Computed values

indium gallium aluminum phosphide (In$_{2}$GaAlP$_{4}$) (space group R3m) by DFT-PBEsol -> average volume per atom 23 A^3/atom
titanium tin sulfide (TiSnS$_{4}$) (space group P-3m1), +1.6% (0001) biaxial strain by DFT (LDA) (remark: doubtful: the gap is so narrow that the bands may be crossed or inverted) -> calculated minimum vertical band gap 0.305 eV
GeSi$_{2}$C$_{2}$Sn (space group P3m1), ε_[11-20] = +1.6%, uniaxial by DFT-PBEsol -> average transverse strain -0.399 %
SnMgGe$_{2}$N$_{4}$ (space group Cm), under 5 GPa by DFT-r2SCAN -> conduction-band effective mass 0.61 m₀
Au-Ag-Pd-In compound AuAgPd$_{2}$In$_{2}$ (space group P-6m2) by DFT-PBE -> ΔE$_{f}$ -0.3 eV atom⁻¹
magnesium cadmium zinc telluride (MgCdZn$_{2}$Te$_{4}$) (space group Pm) by DFT (LDA) -> calculated minimum vertical band gap 0.885 eV
strontium titanium tin oxide (Sr$_{3}$Ti$_{2}$SnO$_{9}$) (space group P4/mmm), uniaxial [100] strain of +2.4%, laterally clamped by DFT-PBEsol (remark: doubtful) -> hole eff. mass (directional harmonic avg.) 1.196 m₀
gadolinium platinum aluminum germanide (Gd$_{3}$Pt$_{4}$Al$_{2}$Ge$_{2}$) (space group Cmcm) by PBE+U -> largest single-site spin moment (m$_{max}$) 6.960 μB